Simulation summary

Q: What does SCAN give for Zn substituting for Cu in Au3Cu in Pm-3m (1 in 8)?
A: The density of states within about 0.4 eV of the Fermi level is 0.292 states/eV per atom.

Task: estimate the rSCAN result for O substituting for N (site 1 of 2) in HfZr2N3 in Immm (16.7% O).
Answer: density of states within about 0.4 eV of the Fermi level 0.335 states/eV per atom

Q: What does r2SCAN give for Mg5Al3 in Amm2?
A: The density of states within about 0.4 eV of the Fermi level is 0.407 states/eV per atom.

Task: estimate the PBEsol result for a Zr substitutional on Ti (Zr_Ti) in Ti₂HfN₃ in P3̄m1 (1 of 8 replaced).
Answer: density of states within about 0.4 eV of the Fermi level 0.357 states/eV per atom

Task: estimate the LAK result for CrRb₂F₆ in Fm3̄m (remark: doubtful).
Answer: density of states within about 0.4 eV of the Fermi level 0.424 states/eV per atom and spin polarisation near the Fermi level 100 %

Q: What does PBEsol give for Ru₃LuB₂ in P6/mmm?
A: The density of states within about 0.4 eV of the Fermi level is 0.650 states/eV per atom.

Q: What does PBE give for a neutral vacant Ir site (Vac_Ir) in Al₄Cu₂CoIr in Cmm2 (32-site supercell) (remark: doubtful: the average over energy may be far from the value at the Fermi level itself, and can even change the other way)?
A: The density of states within about 0.4 eV of the Fermi level is 0.201 states/eV per atom.

Q: What does PBE give for PtCoGeSi in Pm?
A: The density of states within about 0.4 eV of the Fermi level is 0.317 states/eV per atom.

Q: What does SCAN give for As substituting for Si in NiSi2 in Fm-3m (1 in 16)?
A: The density of states within about 0.4 eV of the Fermi level is 0.270 states/eV per atom.

Q: What does PBE give for Fe3Co2Ni in P2/m?
A: The density of states within about 0.4 eV of the Fermi level is 0.942 states/eV per atom, the spin polarisation near the Fermi level is -66.47 % and the largest spin moment on one atom is 2.809 μB.

Task: estimate the r2SCAN result for a neutral Li antisite on the Si site (Li_Si) in Rh₂LiSi₂ in P4/mbm (30-site supercell).
Answer: density of states within about 0.4 eV of the Fermi level 0.228 states/eV per atom

Q: What does optB88-vdW give for a neutral vacant N site (Vac_N) in Hf₃CN₂ in P3̄m1 (24-site supercell)?
A: The density of states within about 0.4 eV of the Fermi level is 0.277 states/eV per atom.